Relaxed structures from a DFT study of Si on Al's site near the interface of Al2O3 on Si(001)

They can include metastable forms and reference structures, such as a clean host or a free molecule. Learned potentials proposed many of the starting structures, and made any amorphous part.

A periodic cell (Al54H4O93Si104), relaxed in r2SCAN:
255
Lattice="10.8885 0 0 0 10.8885 0 0.0498 0.3116 31.9149" pbc="T T T"
O 3.994 7.182 0.041
Si 6.005 10.452 0.414
Si 8.284 2.619 0.542
Si 0.161 5.47 0.531
Si 5.055 6.011 0.514
Si 10.698 0.454 0.598
Si 2.554 3.333 0.605
Si 2.994 8.366 0.613
Si 7.742 8.805 0.594
Si 6.804 1.372 1.819
Si 9.551 4.198 1.836
Si 6.782 7.04 1.802
Si 1.375 7.075 1.789
Si 9.485 9.749 1.845
Si 1.401 1.657 1.85
Si 4.288 9.748 1.924
Si 4.055 4.445 1.97
Si 2.831 0.258 3.148
Si 5.469 2.903 3.116
Si 8.194 5.653 3.117
Si 0.01 8.39 3.162
Si 8.184 0.188 3.308
Si 10.884 2.908 3.285
Si 2.664 5.742 3.302
Si 5.515 8.344 3.323
Si 6.841 4.276 4.499
Si 9.54 7.013 4.537
Si 1.414 9.766 4.5
Si 4.128 1.602 4.569
Si 9.549 1.552 4.644
Si 1.355 4.307 4.622
Si 4.092 7.033 4.643
Si 6.862 9.697 4.673
Si 0.061 0.188 5.934
Si 2.751 2.937 5.944
Si 8.18 2.947 5.942
Si 5.481 5.623 5.914
Si 2.737 8.416 5.945
Si 5.475 0.219 5.955
Si 10.888 5.67 5.955
Si 8.227 8.339 5.987
Si 1.401 1.555 7.313
Si 6.843 1.573 7.324
Si 4.128 4.283 7.297
Si 9.545 4.295 7.32
Si 1.393 7.027 7.308
Si 6.838 6.973 7.315
Si 4.108 9.743 7.322
Si 9.602 9.719 7.313
Si 2.75 0.195 8.691
Si 8.232 0.196 8.665
Si 0.026 2.913 8.67
Si 5.476 2.935 8.674
Si 2.775 5.649 8.655
Si 8.2 5.638 8.697
Si 0.052 8.376 8.69
Si 5.479 8.358 8.667
Si 4.125 1.557 10.019
Si 1.408 4.278 10.012
Si 9.57 7.024 10.034
Si 6.871 9.713 10.024
Si 9.572 1.548 10.072
Si 6.848 4.271 10.054
Si 4.138 6.986 10.052
Si 1.399 9.718 10.077
Si 5.524 0.221 11.354
Si 2.753 2.892 11.374
Si 8.179 2.896 11.429
Si 0.05 5.656 11.357
Si 5.538 5.652 11.43
Si 2.768 8.336 11.412
Si 8.218 8.36 11.427
Si 0.035 0.178 11.462
Si 4.174 4.212 12.691
Si 9.551 4.325 12.699
Si 4.193 9.725 12.671
Si 6.836 1.52 12.833
Si 1.419 1.55 12.799
Si 1.394 6.966 12.776
Si 6.913 6.999 12.847
Si 9.536 9.712 12.846
Si 10.86 2.972 14.044
Si 2.834 5.549 14.009
Si 5.542 8.455 14.102
Si 2.867 11.022 14.072
Si 5.461 2.898 14.177
Si 8.283 5.598 14.226
Si 10.898 8.306 14.169
Si 8.16 0.176 14.265
Si 4.17 6.998 15.261
Si 1.463 4.203 15.365
Si 1.461 9.69 15.39
Si 9.521 1.679 15.502
Si 4.12 1.501 15.576
Si 6.85 4.22 15.557
Si 9.622 6.958 15.68
Si 6.793 9.707 15.72
Si 0.463 0.616 16.424
Si 2.162 2.29 16.585
Si 2.696 8.142 16.643
Si 5.713 5.941 16.656
Si 0.535 5.806 16.764
Si 8.017 8.125 17.03
Si 5.626 0.455 17.106
Si 8.002 2.739 17.05
O 1.59 7.018 17.171
O 6.878 6.946 17.291
O 7.019 1.387 17.515
H 4.907 5.414 17.773
O 3.634 8.692 17.825
H 0.129 0.355 17.853
O 0.446 5.026 18.201
O 2.167 2.347 18.251
O 8.6 8.767 18.387
O 8.374 3.334 18.481
O 5.221 0.399 18.731
Al 1.663 0.837 19.328
Al 1.056 3.609 19.288
O 1.502 10.021 19.276
Al 7.099 0.883 19.408
Al 3.787 8.231 19.484
O 2.504 4.65 19.601
O 5.488 7.575 19.648
O 8.856 0.613 19.65
Al 1.186 6.051 19.739
O 0.414 2.016 19.82
O 5.436 4.687 19.792
O 7.976 5.581 19.863
Al 8.717 9.634 19.942
O 2.287 7.457 20.009
Al 6.31 6.107 20.072
O 10.717 7.224 20.079
Al 7.739 3.739 20.172
O 6.961 10.141 20.236
O 6.664 2.285 20.321
Al 0.881 8.783 20.375
Al 4.515 11.085 20.434
O 2.958 1.013 20.53
Al 3.935 4.393 20.544
O 0.265 4.702 20.565
Al 9.158 6.628 20.703
O 4.349 9.389 20.699
Al 9.899 1.53 20.756
O 10.216 9.667 20.872
Al 6.097 8.724 20.951
O 8.129 8.108 21.083
O 9.143 3.096 21.211
O 4.227 2.996 21.566
O 6.203 6.52 21.826
O 5.341 0.692 21.93
O 3.465 5.433 21.993
Al 2.917 1.91 22.067
Al 5.915 2.464 22.071
O 6.995 4.012 22.086
Al 10.448 4.476 22.142
O 1.411 9.129 22.111
O 9.097 5.695 22.238
O 10.611 0.909 22.257
O 1.614 3.146 22.327
Al 10.706 9.97 22.637
O 6.328 9.135 22.714
Al 4.744 6.331 22.767
Al 8.27 8.439 22.902
O 7.404 1.681 22.975
Al 8.398 3.103 23.046
Al 2.213 4.667 22.979
O 0.755 5.615 23.042
Al 6.796 10.922 22.999
Al 7.275 5.54 23.114
O 4.076 7.827 23.201
O 10.044 8.232 23.188
O 2.207 0.989 23.348
Al 2.507 8.602 23.335
O 8.503 10.198 23.344
Al 0.586 1.974 23.486
O 10.159 3.252 23.462
O 5.089 2.619 23.982
O 5.53 5.434 24.027
Al 0.06 6.957 23.994
O 7.673 7.15 23.971
Al 5.005 9.159 24.163
O 3.317 9.811 24.286
O 7.998 4.345 24.354
O 0.12 10.517 24.449
O 2.937 4.168 24.493
O 5.862 10.757 24.535
O 1.559 7.748 24.597
Al 4.715 4.13 24.804
Al 9.28 10.506 24.994
Al 2.103 11.08 24.978
Al 5.059 1.287 25.113
O 1.093 2.101 25.26
O 10.222 6.183 25.386
Al 8.827 5.143 25.641
Al 7.329 7.721 25.609
O 5.614 8.235 25.607
O 8.42 9.136 25.827
O 3.56 0.903 25.935
O 8.635 0.948 25.925
Al 2.042 3.408 25.902
Al 1.924 8.214 26.299
O 5.872 2.137 26.459
O 7.653 6.18 26.471
O 2.064 9.941 26.514
O 4.394 4.34 26.575
O 1.695 5.044 26.583
O 9.794 4.37 26.941
O 3.393 7.317 26.884
Al 7.388 1.442 26.991
Al 0.154 5.817 27.066
O 0.604 7.559 27.236
Al 3.262 5.594 27.252
Al 5.084 8.023 27.364
O 2.658 2.772 27.503
Al 8.103 9.628 27.546
Al 3.328 10.802 27.515
Al 4.609 2.772 27.669
O 6.966 8.291 27.805
Al 9.619 3.065 28.048
O 6.997 10.939 28.018
O 4.533 9.56 28.118
O 7.932 2.632 28.169
Al 7.472 6.614 28.206
O 5.488 6.478 28.293
O 9.612 9.738 28.265
O 4.458 1.163 28.441
O 10.755 1.807 28.444
Al 1.64 1.868 28.582
O 9.28 6.979 28.609
Al 10.51 8.311 28.556
O 0.406 5.404 28.886
O 2.115 11.111 28.873
O 5.503 3.674 28.996
Al 5.529 10.799 29.018
O 3.191 5.229 29.062
O 7.772 5.262 29.329
Al 7.225 3.603 29.512
Al 4.944 5.301 29.467
Al 9.611 5.541 29.677
O 9.675 3.656 29.773
Al 1.674 4.684 29.817
O 0.705 8.613 29.835
O 1.434 2.924 30.015
Al 1.425 10.096 30.178
Al 10.643 2.228 30.268
O 5.758 10.87 30.734
O 0.358 0.527 30.932
O 5.467 5.553 31.072
H 8.212 8.735 31.128
O 7.418 3.149 31.165
O 10.139 6.157 31.231
H 3.417 3.089 31.411
O 2.567 9.745 31.436
O 1.558 4.84 31.705
O 9.703 2.004 31.893

A periodic cell (Al107H8O186Si209, charge +1), relaxed in HSE06:
510
Lattice="10.8885 10.8885 0 -10.8885 10.8885 0 0.0498 0.3116 31.9149" pbc="T T T"
O -6.916 7.128 0.078
O 4.011 7.1 0.106
O 1.416 15.122 0.075
Si 5.098 5.948 0.547
Si -5.847 5.961 0.525
Si -4.919 10.421 0.465
Si 5.989 10.45 0.503
Si -2.552 13.479 0.534
Si -0.196 0.431 0.6
Si -2.586 2.616 0.58
Si 2.542 3.317 0.62
Si 0.166 5.455 0.557
Si -7.96 8.272 0.635
Si -3.178 8.786 0.645
Si 7.716 8.793 0.647
Si 0.215 16.178 0.561
Si 3.038 8.279 0.704
Si -0.22 11.359 0.702
Si 2.532 14.077 0.727
Si -4.135 7.004 1.824
Si 1.375 7.034 1.846
Si 6.789 7.005 1.846
Si -4.061 12.236 1.808
Si 1.351 17.854 1.817
Si 1.391 1.632 1.863
Si -1.327 4.186 1.871
Si -6.656 9.688 1.919
Si -1.433 9.731 1.893
Si 9.489 9.72 1.867
Si 6.835 12.245 1.864
Si -1.363 15.058 1.882
Si 4.063 4.4 1.99
Si 4.293 9.698 2.002
Si 1.397 12.455 1.992
Si 4.073 15.259 1.984
Si -2.709 5.63 3.146
Si -5.409 13.744 3.13
Si -0.002 8.365 3.2
Si -8.073 11.107 3.164
Si 2.822 11.06 3.246
Si 5.488 13.759 3.16
Si -2.707 16.501 3.167
Si 0.014 19.224 3.171
Si -0.003 2.879 3.311
Si 2.674 5.694 3.336
Si -5.411 8.305 3.336
Si 8.203 11.046 3.341
Si -2.728 11.056 3.345
Si -0.03 13.763 3.34
Si 2.679 16.566 3.322
Si 5.522 8.289 3.376
Si -4.041 4.241 4.535
Si -9.484 9.721 4.511
Si -4.063 15.125 4.53
Si 1.358 4.268 4.648
Si -1.359 6.982 4.561
Si 1.401 9.703 4.569
Si -6.763 12.449 4.577
Si 4.136 12.45 4.603
Si 1.354 15.154 4.649
Si -1.35 17.868 4.56
Si -1.332 1.523 4.675
Si -6.807 6.985 4.666
Si 4.089 6.988 4.685
Si -4.057 9.662 4.682
Si 6.873 9.663 4.699
Si -1.36 12.407 4.689
Si -5.407 5.589 5.939
Si 5.475 5.578 5.95
Si 0.066 0.148 5.954
Si -2.705 2.917 5.973
Si 2.755 2.894 5.962
Si -0.005 5.637 5.974
Si -2.679 8.311 6
Si 8.232 8.303 6.012
Si -8.158 8.379 5.962
Si 2.731 8.362 5.994
Si 0.047 11.04 5.971
Si -5.428 11.072 5.978
Si 5.481 11.071 5.983
Si -2.726 13.805 5.979
Si 2.75 13.784 5.969
Si 0.002 16.527 5.976
Si 1.404 1.516 7.327
Si 4.12 4.242 7.322
Si -1.342 4.264 7.342
Si -4.055 6.942 7.332
Si 6.837 6.939 7.331
Si 1.383 6.982 7.34
Si -6.791 9.708 7.338
Si -1.303 9.683 7.334
Si 4.108 9.708 7.342
Si 9.602 9.686 7.331
Si -4.061 12.426 7.346
Si 1.398 12.408 7.333
Si 6.844 12.429 7.344
Si 4.125 15.136 7.314
Si -1.347 15.155 7.336
Si 1.387 17.886 7.327
Si 0.027 2.879 8.684
Si -2.691 5.61 8.714
Si 2.768 5.607 8.679
Si -5.415 8.327 8.682
Si 0.041 8.342 8.708
Si 5.478 8.324 8.682
Si -8.143 11.049 8.711
Si 2.747 11.049 8.708
Si -2.666 11.053 8.684
Si 8.233 11.053 8.681
Si -5.423 13.789 8.699
Si 0.022 13.772 8.684
Si 5.471 13.791 8.69
Si -2.69 16.498 8.714
Si 2.772 16.506 8.669
Si 0.048 19.234 8.709
Si 1.402 4.242 10.027
Si -4.024 9.68 10.035
Si 6.87 9.681 10.03
Si -6.773 12.413 10.037
Si 4.121 12.413 10.031
Si 1.404 15.136 10.02
Si -1.325 17.885 10.047
Si -1.318 1.518 10.081
Si -4.046 4.241 10.062
Si -6.756 6.956 10.061
Si -1.325 6.993 10.05
Si 4.134 6.954 10.059
Si -9.497 9.69 10.091
Si 1.393 9.687 10.086
Si -1.321 12.408 10.081
Si -4.045 15.131 10.063
Si -2.713 2.868 11.433
Si 2.744 2.862 11.389
Si -5.356 5.623 11.438
Si 0.046 5.625 11.367
Si -8.127 8.308 11.42
Si -2.675 8.332 11.439
Si 2.764 8.305 11.416
Si 8.212 8.334 11.438
Si -5.368 11.079 11.363
Si 5.524 11.076 11.359
Si 2.748 13.749 11.383
Si -2.712 13.761 11.436
Si -5.355 16.514 11.437
Si 0.048 16.516 11.362
Si 0.028 0.152 11.474
Si 0.032 11.04 11.469
Si -1.347 4.297 12.698
Si -6.703 9.698 12.671
Si 4.193 9.691 12.668
Si -6.723 15.08 12.691
Si 4.167 15.072 12.692
Si -1.338 15.188 12.698
Si 1.405 1.528 12.809
Si 1.389 6.94 12.778
Si -3.981 6.969 12.849
Si -1.356 9.691 12.847
Si 9.525 9.689 12.85
Si -4.057 12.387 12.83
Si 1.416 12.409 12.809
Si 6.834 12.38 12.831
Si 1.386 17.83 12.779
Si -3.982 17.861 12.851
Si 2.83 5.528 14.012
Si -0.035 13.836 14.049
Si 2.827 16.41 14.007
Si -0.046 2.949 14.053
Si -5.357 8.429 14.096
Si 5.533 8.427 14.109
Si -8.026 11.004 14.062
Si 2.873 10.988 14.067
Si -2.606 5.57 14.224
Si 0.004 8.282 14.164
Si -5.433 13.77 14.169
Si 5.459 13.76 14.171
Si -2.599 16.468 14.22
Si -0.005 19.17 14.165
Si -2.73 11.048 14.261
Si 8.152 11.04 14.272
Si -6.722 6.966 15.253
Si 4.165 6.969 15.272
Si 1.448 4.19 15.356
Si -9.436 9.67 15.36
Si 1.465 9.658 15.375
Si 1.457 15.07 15.362
Si -1.383 1.654 15.509
Si -1.373 12.545 15.505
Si -4.034 15.095 15.528
Si 6.85 15.08 15.542
Si -6.787 12.384 15.557
Si 4.125 12.357 15.562
Si -1.273 6.938 15.669
Si -4.106 9.695 15.696
Si 6.787 9.681 15.721
Si -1.276 17.83 15.684
Si -10.421 11.486 16.402
Si 0.477 11.485 16.397
Si 2.144 2.285 16.57
Si -5.176 5.91 16.642
Si 2.689 8.116 16.649
Si 2.176 13.159 16.562
Si 2.686 19.016 16.607
Si 5.719 5.91 16.651
Si 0.525 5.791 16.765
Si 0.534 16.685 16.757
Si -2.894 8.108 17
Si -2.903 13.622 17.03
Si -2.887 18.992 17.045
Si -5.273 11.339 17.066
Si 5.623 11.312 17.111
Si 7.979 13.599 17.052
O 1.58 17.902 17.134
O 1.58 6.998 17.178
O -4.024 6.929 17.268
O -4.018 17.807 17.297
O 7.005 12.247 17.523
O -3.894 12.279 17.489
H 0.149 0.326 17.835
H 4.933 5.347 17.764
O -7.293 8.695 17.798
O 3.61 8.679 17.836
H 0.161 11.197 17.824
H 4.94 16.257 17.777
O 2.12 2.35 18.235
O 0.433 5.017 18.206
O 2.211 13.219 18.226
O 0.461 15.929 18.212
O -2.335 8.752 18.364
O 8.558 8.75 18.412
O -2.565 3.308 18.484
O -2.561 14.228 18.464
O 5.233 11.247 18.745
O -5.677 11.289 18.696
Al 1.078 14.494 19.242
Al 1.05 3.606 19.288
O -9.413 10.02 19.311
O 1.497 10.02 19.295
Al -9.275 11.726 19.313
Al 1.657 11.723 19.292
Al -7.16 8.223 19.447
Al 7.08 11.748 19.422
Al -3.833 11.776 19.373
Al 3.766 8.25 19.499
O 2.493 4.662 19.609
O -5.469 7.544 19.634
O -2.076 11.485 19.591
O 2.512 15.513 19.614
Al 1.172 6.046 19.724
O 5.468 7.596 19.671
O 8.832 11.477 19.67
O 0.38 12.916 19.685
O 0.382 2.019 19.82
O -2.956 5.565 19.837
O 5.424 15.519 19.826
O -5.471 15.605 19.816
Al 1.164 16.908 19.769
Al -2.217 9.627 19.901
O -2.939 16.475 19.906
Al -4.623 6.084 20.046
O 2.263 7.465 20.02
Al 8.684 9.607 19.968
O 2.248 18.332 19.999
O -0.191 7.201 20.06
Al -3.196 14.641 20.14
Al -4.598 17.023 20.099
O -0.191 18.074 20.133
Al -3.204 3.723 20.159
O -3.965 10.155 20.243
O 6.948 10.131 20.311
O 6.623 13.142 20.339
O -4.259 13.177 20.3
Al 0.871 8.766 20.362
Al -6.432 11.093 20.364
Al 0.85 19.648 20.377
Al 4.514 11.085 20.451
O -7.962 11.941 20.496
O 2.944 11.896 20.518
Al 3.913 4.449 20.57
O 0.271 4.697 20.575
Al -1.769 6.622 20.645
O -6.585 9.401 20.63
Al -1.018 12.455 20.622
Al 3.921 15.221 20.576
O 0.279 15.531 20.573
O 4.329 9.391 20.735
Al -1.016 1.529 20.758
O -0.714 9.598 20.813
Al -1.742 17.485 20.768
Al -4.856 8.725 20.892
O -0.701 20.529 20.882
O -2.815 8.092 21.036
Al 6.074 8.713 21.007
O -2.78 18.965 21.135
O -1.778 3.097 21.193
O -1.792 13.975 21.177
O -6.694 13.934 21.579
O 4.171 13.841 21.655
O -4.714 6.496 21.793
O 6.14 6.562 21.855
O -5.646 11.613 21.876
O 3.433 5.503 22.021
O 5.326 11.562 21.968
O -0.234 11.782 22.029
Al -5.019 13.374 22.025
O 3.441 16.278 22.003
Al -0.461 4.513 22.136
O 1.386 9.176 22.139
Al 2.82 12.739 22.072
Al -7.972 12.804 22.053
Al 5.91 13.33 22.095
O -3.941 14.909 22.072
O 6.981 14.885 22.079
O 1.37 19.988 22.117
O -1.815 5.719 22.2
Al -0.422 15.25 22.151
O -0.288 0.904 22.262
O 1.619 3.158 22.339
O -1.769 16.515 22.279
O 1.538 13.947 22.386
Al -0.237 10.011 22.519
Al -0.209 20.846 22.624
O -4.695 9.115 22.654
Al 4.715 17.218 22.726
Al 4.681 6.434 22.812
Al -2.671 8.42 22.832
O 6.324 9.118 22.787
Al -4.234 10.916 22.882
Al -2.497 3.104 22.997
Al 2.179 4.697 22.977
Al 6.784 10.903 23.002
O 7.452 12.529 22.956
O -3.573 12.563 22.958
Al -2.554 13.976 22.986
Al 2.207 15.459 22.983
Al -2.655 19.295 22.957
Al -3.625 5.543 23.074
O 0.722 5.655 23.059
Al -3.675 16.408 23.134
O 0.755 16.413 23.058
O -6.878 7.798 23.188
O -0.894 8.311 23.193
O -2.563 10.196 23.195
O -0.871 19.088 23.209
O 4.023 7.959 23.277
O -8.681 11.879 23.34
Al 2.449 19.45 23.337
O -0.736 3.263 23.431
Al 2.461 8.767 23.433
O 8.503 10.18 23.364
O 2.186 11.727 23.352
Al 0.594 1.997 23.456
Al 0.425 12.624 23.537
O -0.812 13.994 23.462
O -3.238 7.147 23.921
Al 0.026 17.772 23.946
Al 0.033 7.029 23.981
O -5.854 13.527 24.007
O 5.348 13.563 23.994
O -5.421 16.363 24.034
O 5.536 16.381 24.005
O -3.235 17.971 24.002
Al -5.935 9.139 24.114
O -0.204 10.835 24.239
O -2.866 4.362 24.324
Al 5.009 9.16 24.31
O -7.636 9.759 24.305
O -2.944 15.18 24.339
O 3.021 14.967 24.448
O 2.898 4.203 24.497
O -5.101 10.758 24.469
O 0.131 21.37 24.454
O 1.486 7.864 24.616
O 5.799 10.784 24.555
O 1.513 18.578 24.598
O 3.253 9.757 24.734
Al 4.784 15.029 24.716
Al -1.823 10.491 24.794
Al -6.222 15.044 24.798
Al 9.312 10.358 24.989
Al -8.813 11.063 24.962
Al 2.22 11.316 25.109
Al -5.869 12.175 25.097
Al 5.148 12.273 25.132
O 1.076 2.115 25.245
O 1.086 12.894 25.316
O -0.657 6.241 25.396
O -0.624 16.954 25.359
Al -2.034 5.157 25.61
Al -3.557 7.704 25.568
O -5.264 8.253 25.557
Al -2.041 15.918 25.608
Al 7.35 7.623 25.676
O 5.656 8.215 25.674
O 8.508 8.962 25.739
O -2.399 9.055 25.675
O 3.51 12.442 25.724
Al 2.034 3.414 25.898
O -7.355 11.76 25.931
Al 2.355 13.998 25.864
O 8.579 11.411 26.227
O -2.408 11.497 26.151
Al 1.978 8.434 26.258
Al 1.94 19.096 26.257
O -3.222 6.171 26.441
O 1.452 10.228 26.436
O -8.847 9.919 26.54
O -5.052 12.994 26.471
O 4.512 15.168 26.498
O -3.148 16.96 26.504
O 1.707 5.051 26.591
O 5.936 12.88 26.603
O -6.517 15.254 26.578
O 1.849 15.762 26.573
O -1.041 15.081 26.837
O 3.434 18.216 26.796
O -1.057 4.394 26.917
O 3.397 7.407 26.882
Al 0.245 16.516 26.918
Al 0.198 5.861 27.027
Al -3.603 12.313 27.121
Al 3.416 16.489 27.085
Al 3.254 5.671 27.227
O 0.717 7.611 27.246
Al 7.425 12.227 27.216
O 0.606 18.369 27.22
Al -5.75 8.086 27.307
Al -2.705 9.799 27.302
Al 8.141 9.689 27.39
Al 5.138 8.06 27.467
Al -7.56 10.804 27.51
O -8.233 13.647 27.494
O 7.135 8.232 27.704
O -3.795 8.374 27.651
Al 0.393 10.891 27.711
Al -6.303 13.683 27.678
O 2.729 13.749 27.737
Al 4.758 13.703 27.7
O -1 9.786 27.924
Al -1.257 13.86 28.037
Al -1.22 3.139 28.078
O -6.332 9.575 28.101
O -1.171 20.397 28.057
Al -3.384 6.677 28.155
O -3.837 10.92 28.182
O 7.018 10.87 28.238
O -2.969 13.543 28.171
O 7.999 13.537 28.211
Al -3.339 17.461 28.213
O 5.59 6.474 28.324
O -5.315 6.583 28.266
O -0.288 12.42 28.345
O 4.657 9.398 28.417
Si -0.345 19.09 28.427
O -0.137 1.827 28.46
Al -0.338 8.225 28.528
O -6.421 12.054 28.45
O -1.607 7.04 28.585
Al -9.245 12.759 28.592
O 0.498 16.077 28.684
O -1.421 17.852 28.674
O 4.416 12.221 28.792
O 0.412 5.471 28.878
O 1.759 10.939 28.933
O -8.775 11.107 28.879
Al 1.896 15.046 28.862
O 3.316 16.11 28.86
O 3.191 5.278 29.048
Al 2.69 12.412 28.954
O -5.377 14.594 28.992
O 5.619 14.656 28.961
Al 5.436 10.73 29.137
Al -5.374 10.792 29.08
O -3.061 5.327 29.303
O -2.915 16.1 29.283
Al 5 16.268 29.423
Al 4.937 5.333 29.476
Al -3.663 14.524 29.517
Al 7.307 14.557 29.553
O 0.65 19.505 29.599
Al -1.258 5.594 29.692
O -0.997 14.396 29.713
Al -1.064 16.29 29.659
O -1.18 3.706 29.791
Al 1.675 4.718 29.82
O 0.456 8.637 29.947
O 1.643 13.569 29.899
O 1.438 2.951 29.998
Al -9.505 10.073 30.141
Al -0.041 12.964 30.191
Al -0.235 2.25 30.292
Al 1.363 9.966 30.389
O -5.201 10.842 30.789
O 5.686 10.922 30.854
O -10.549 11.388 30.915
O 5.477 16.474 31.041
O 0.391 11.349 31.063
O -3.377 14.052 31.136
O -5.381 16.419 31.073
O -0.729 6.167 31.25
H -2.698 8.727 31.179
H 8.178 8.722 31.179
O 7.463 14.095 31.198
O -0.586 16.916 31.192
O -8.467 9.558 31.404
H -7.498 13.963 31.415
O 2.606 9.61 31.476
H 3.384 13.75 31.565
O 1.556 4.835 31.709
O -1.171 2.001 31.892
O -1.128 12.888 31.896
